DFT results

Formula	Symmetry	Case	Functional	Remark	Result
GaP	F-43m	As on P's site at the coherent twin boundary on (111), a rotation twin, charge 0	r²SCAN (VASP)	not checked against measurements	E<sub>seg</sub> at the site nearest the fault plane, negative for binding -0.010 eV
ruthenium (Ru)	P6<sub>3</sub>/mmc	substitutional Se on the Ru site at the maximum of the generalized stacking fault energy (GSFE) curve for 1/3[1-100] slip on the (0001) plane	RPBE on r²SCAN geometries	not checked against measurements; the reference site may not be converged	E<sub>seg</sub> at the site nearest the fault plane, negative for binding -0.793 eV
CoSi(100) slab with one Al atom substituted at the Co site 0.1 Å below its Co/Si-terminated surface	-	-	BEEF-vdW on rescaled rev-vdW-DF2 geometries	the same calculation in rev-vdW-DF2 missed its lab check on pure metals	segregation energy relative to the equivalent site 4.3 Å below the surface (negative if this site is favored) -1.20 eV
Mo substituting for one Si atom in the outermost atomic layer of Si-terminated IrSi(011)	-	c > a > b cell setting	r²SCAN+rVV10 on rescaled rev-vdW-DF2 geometries	the same calculation in rev-vdW-DF2 missed its lab check on pure metals; reference state: a whole plane shifted sideways, so it may depend on the slab's size	segregation energy relative to the equivalent site 4.5 Å below the surface (negative if this site is favored) 0.53 eV
tungsten substituting for a single nickel atom 0.7 Å beneath the nickel-terminated (100) surface of delta-Ni<sub>2</sub>Si	-	c > a > b cell setting	RPBE on rescaled rev-vdW-DF2 geometries	the same calculation in rev-vdW-DF2 missed its lab check on pure metals	segregation energy relative to the equivalent site 3.8 Å below the surface (negative if this site is favored) 0.46 eV
molybdenum (Mo)	Im-3m	substitutional Ir solute on the Mo site at a coherent (112) twin boundary	RPBE on r²SCAN geometries	not checked against measurements	E<sub>seg</sub> at the site nearest the fault plane, negative for binding -0.534 eV; E<sub>seg</sub> at the most stable site near the fault, negative for binding -0.554 eV
ZnO	P63mc	In on Zn's site at the prismatic stacking fault on (11-20), with a shift of 1/2[1-101], charge +1	PBEsol on r²SCAN geometries	not checked against measurements	E<sub>seg</sub> at the site nearest the fault plane, negative for binding -0.036 eV
W in place of one N atom 0.8 Å below the N-terminated ε-TaN(10-11) surface	-	optimized geometry has W off its nominal site	r²SCAN+rVV10 on rescaled rev-vdW-DF2 geometries	the same calculation in rev-vdW-DF2 missed its lab check on pure metals; reference state: metastable, as a structure with a displaced host atom lies over 1 eV lower	segregation energy relative to the equivalent site 4.8 Å below the surface (negative if this site is favored) -6.63 eV
silicon carbide (SiC)	P6<sub>3</sub>mc	interstitial lithium at a (0001) single Shockley-type stacking fault, (3,1) in Zhdanov notation,, 4H polytype, Zhdanov stacking sequence running towards the silicon face, in the +1 charge state	HSE06 on r²SCAN geometries	not checked against measurements	ΔE<sub>seg</sub> (most stable site in or adjacent to the polar fault vs. the side where the guest is lower in energy, < 0 if bound) 0.010 eV
Ir	Fm-3m	Be on Ir's site at the top of the slip by 1/6[11-2] on (111)	r²SCAN	not checked against measurements	E<sub>seg</sub> at the site nearest the fault plane, negative for binding -0.087 eV; E<sub>seg</sub> at the most stable site near the fault, negative for binding -0.092 eV; Δγ per 1% of sites (dilute random solution estimate) -6.6 mJ/m²
Rh	Fm-3m	Bi on Rh's site at the intrinsic stacking fault on (111)	r²SCAN	not checked against measurements	E<sub>seg</sub> at the site nearest the fault plane, negative for binding -0.107 eV
tungsten disilicide (WSi<sub>2</sub>)	I4/mmm	Si-site Ga at a (110) planar stacking fault (SF), R = 1/4[1-11]	RPBE on r²SCAN geometries	not checked against measurements	E<sub>seg</sub> at the site nearest the fault plane, negative for binding -0.132 eV
gallium antimonide (GaSb)	F-43m	substitutional Cd solute on the Ga site at a coherent (111) twin boundary, rotational twin, defect charge q = -1	HSE06 on r²SCAN geometries	not checked against measurements	dopant segregation energy at the site closest to the fault plane, taken from the side of the polar fault with the lower dopant energy, negative values meaning segregation is favored -0.008 eV
gallium nitride (GaN)	P6<sub>3</sub>mc	Se substituting for N at an extrinsic stacking fault (ESF) on (0001), net charge +1 e	PBEsol on r²SCAN geometries	not checked against measurements	dopant segregation energy at the site closest to the fault plane, taken from the side of the polar fault with the lower dopant energy, negative values meaning segregation is favored 0.145 eV; minimum segregation energy over sites near the planar fault, for the side of the polar fault on which the defect has the lower energy, negative if bound to the fault -0.011 eV
ruthenium aluminide (RuAl)	Pm-3m	Cr_Al at the (112) APB, displacement vector 1/2[11-1], after lateral displacement from the ideal structure	RPBE on r²SCAN geometries	not checked against measurements; this method finds another magnetic state	E<sub>seg</sub> at the site nearest the fault plane, negative for binding -0.289 eV
copper (Cu)	Fm-3m	substitutional Li on the Cu site at the maximum of the generalized stacking fault energy (GSFE) curve for 1/6[11-2] slip on the (111) plane	RPBE on r²SCAN geometries	not checked against measurements	E<sub>seg</sub> at the site nearest the fault plane, negative for binding -0.030 eV
IrAl	Pm-3m	Ni on Al's site at the antiphase boundary on (110), with a shift of 1/2[1-11], after sliding sideways from the ideal structure	PBEsol on r²SCAN geometries	not checked against measurements; the reference site may not be converged; this method finds another magnetic state	E<sub>seg</sub> at the site nearest the fault plane, negative for binding 0.535 eV; E<sub>seg</sub> at the most stable site near the fault, negative for binding 0.328 eV
molybdenum disilicide (MoSi<sub>2</sub>)	I4/mmm	Mo-site Cu at a (110) planar stacking fault (SF), R = 1/4[1-11]	PBEsol on r²SCAN geometries	not checked against measurements	E<sub>seg</sub> at the site nearest the fault plane, negative for binding 0.651 eV; E<sub>seg</sub> at the most stable site near the fault, negative for binding -0.149 eV
cadmium telluride (CdTe)	F-43m	substitutional Mg solute on the Cd site at a coherent (111) twin boundary, rotational twin, defect charge q = 0	PBEsol on r²SCAN geometries	not checked against measurements	E<sub>seg</sub> at the site nearest the fault plane, negative for binding -0.003 eV; E<sub>seg</sub> at the most stable site near the fault, negative for binding -0.005 eV
indium nitride (InN)	P6<sub>3</sub>mc	As substituting for In at the I1 intrinsic stacking fault on (0001), net charge 0 e	HSE06 on r²SCAN geometries	not checked against measurements; the reference site may not be converged; the charge may not stay on the guest	E<sub>seg</sub> at the site nearest the fault plane, negative for binding -0.056 eV; E<sub>seg</sub> at the most stable site near the fault, negative for binding -0.074 eV
GaAs	F-43m	Al on Ga's site at the intrinsic stacking fault on (111), charge 0	r²SCAN (VASP)	not checked against measurements	E<sub>seg</sub> at the site nearest the fault plane, negative for binding -0.011 eV; change in the fault energy per 1% of sites (of the Ga sites, estimated for a dilute random solution) -0.3 mJ/m²
boron arsenide (BAs)	F-43m	V_As at the (111) CTB (coherent twin boundary), rotational twin, defect charge q = +1	HSE06 on r²SCAN geometries (VASP)	not checked against measurements; uncertain by about 0.005 eV from the potential step across the fault	dopant segregation energy at the site closest to the fault plane, taken from the side of the polar fault with the lower dopant energy, negative values meaning segregation is favored 0.080 eV; minimum segregation energy over sites near the planar fault, for the side of the polar fault on which the defect has the lower energy, negative if bound to the fault 0.005 eV
indium arsenide (InAs)	F-43m	substitutional Ga solute on the In site at a coherent (111) twin boundary, rotational twin, defect charge q = 0	PBEsol on r²SCAN geometries	not checked against measurements	E<sub>seg</sub> at the site nearest the fault plane, negative for binding 0.015 eV; E<sub>seg</sub> at the most stable site near the fault, negative for binding 0.001 eV
aluminum arsenide (AlAs)	F-43m	He occupying an interstitial site at an APB on the (110) plane, after a lateral shift from the ideal structure, charge state 0	r²SCAN	not checked against measurements	segregation energy at the lowest-energy site in the fault (negative = bound) -0.030 eV
titanium nitride (TiN)	Fm-3m	substitutional B on the N site at the maximum of the generalized stacking fault energy (GSFE) curve for 1/2[1-10] slip on the (110) plane	RPBE on r²SCAN geometries	not checked against measurements	E<sub>seg</sub> at the site nearest the fault plane, negative for binding 0.662 eV; E<sub>seg</sub> at the most stable site near the fault, negative for binding -0.065 eV
germanium (Ge)	Fd-3m	Fe in an interstitial site at the coherent twin boundary with (111) twin plane, net charge 0 e	r²SCAN (VASP)	not checked against measurements	segregation energy at the lowest-energy site in the fault (negative = bound) -0.141 eV
aluminum phosphide (AlP)	F-43m	Zn substituting for Al at an intrinsic stacking fault (ISF) on (111), net charge -1 e	r²SCAN (VASP)	not checked against measurements; uncertain by about 0.005 eV from the potential step across the fault	dopant segregation energy at the site closest to the fault plane, taken from the side of the polar fault with the lower dopant energy, negative values meaning segregation is favored 0.034 eV; minimum segregation energy over sites near the planar fault, for the side of the polar fault on which the defect has the lower energy, negative if bound to the fault -0.001 eV
Ag_Ru defect 2.2 Å beneath the CsCl-type RuSi(110) surface with mixed Ru/Si termination	-	-	rev-vdW-DF2	this method missed its lab check on pure metals; reference state: run without spin, though it may be magnetic	segregation energy relative to the equivalent site 4.2 Å below the surface (negative if this site is favored) -0.65 eV
gold (Au)	Fm-3m	substitutional Fe solute on the Au site at a coherent (111) twin boundary	r²SCAN	not checked against measurements; an electronic state is unsure	E<sub>seg</sub> at the site nearest the fault plane, negative for binding 0.046 eV; E<sub>seg</sub> at the most stable site near the fault, negative for binding 0.009 eV
Al/Co-terminated CoAl(110) with one outermost Al atom replaced by Ru	-	-	RPBE on rescaled rev-vdW-DF2 geometries	the same calculation in rev-vdW-DF2 missed its lab check on pure metals; magnetic, but relaxed without spin; reference state: magnetic, but relaxed without spin	segregation energy relative to the equivalent site 4.1 Å below the surface (negative if this site is favored) -0.54 eV
Si	Fd-3m	interstitial Cu at the coherent twin boundary on (111), charge +1	PBEsol on rescaled r²SCAN geometries (VASP)	not checked against measurements	segregation energy at the lowest-energy site in the fault (negative = bound) -0.029 eV
silver (Ag)	Fm-3m	substitutional Cu on the Ag site at the maximum of the generalized stacking fault energy (GSFE) curve for 1/6[11-2] slip on the (111) plane	PBEsol on r²SCAN geometries	not checked against measurements	E<sub>seg</sub> at the site nearest the fault plane, negative for binding 0.009 eV; E<sub>seg</sub> at the most stable site near the fault, negative for binding 0.001 eV